DFT results

amorphous In-Ga-Zn-O (In:Ga:Zn = 1:3:6), O atom (bonded to 2 Ga and 1 Zn; 1.64 Å from the defect) at interstitial H (charge +1; as a hydroxyl; nearest metals Zn at 2.3 Å, Zn at 2.4 Å, Ga at 2.5 Å, Zn at 2.6 Å and Ga at 2.7 Å) | r²SCAN (remark: not checked against measurements; a learned potential made the glass; without the cell's charged background, about 0.2 eV higher per unit of positive charge; with the core hole its sign may differ) | ΔEB(O 1s, initial state) with respect to the pristine-film O average: 0.38 eV | initial-state oxygen 1s core-electron binding energy minus that of the same atom without the defect: 0.31 eV
bare Si(111)-(2×2) with adatoms and rest atoms, etch step PF3(g) → F (on 1 Si) + PF2 (on 1 Si), with the surface's Si-Si and Si-Si parted, and Si-Si formed (PF3 breaking its P-F bond), 1.54 nm² surface cell | transition-state theory on RPBE//r2SCAN+rVV10 (remark: not checked against measurements; a lower path may exist) | log10 of the rate per vacant site in s⁻¹ for barrier crossing from the gas phase, 1 Torr and 25 °C: -16.7 | log10 of the rate per vacant site in s⁻¹ for barrier crossing from the gas phase, 1 Torr and 250 °C: -8.8 | log10 of the rate per vacant site in s⁻¹ for barrier crossing from the gas phase, 1 Torr and 600 °C: -4.3
CH₃OH(ads) → CH₂OH(ads) + H(ads) on Me-amd-precovered (2.4 nm⁻²) Ru(101̄5), 1.69 nm² cell, Me-amd: N,N'-dimethylacetamidinate | optB88-vdW//rev-vdW-DF2 (remark: not checked against measurements) | energy change of the surface reaction, each species adsorbed on its own: -0.10 eV
NbSi₂ (space group P6₂22), suspended (101̄0)-oriented film, 0.37 nm in thickness,, 5 atomic planes, both surfaces truncated at the Si plane 0.66 Å above the next Si plane, current in the [0001] direction at 300 K | PBEsol + non-self-consistent spin-orbit coupling on rescaled r2SCAN geometries (remark: not checked against measurements) | G_ball/W (ΔEF = +0.2 eV): 2.54 G₀/nm